- ZrPtCuAl (F-43m): r²SCAN (remark: without LO-TO splitting) highest optical phonon frequency at Γ 253 cm-1